- the gas-phase reaction Mo(CO)5 + Si(OH)(OSiH3)3 → MoH(OSi(OSiH3)3)(CO)5, second reactant: a molecular model of a lone silanol; surface modeled: silica: PW6B95-D3(BJ)//ωB97X-D3(BJ) (remark: not checked against measurements; the path may end in a higher isomer of the product) reaction enthalpy ΔH<sub>r</sub> (298 K) -11.0 kJ/mol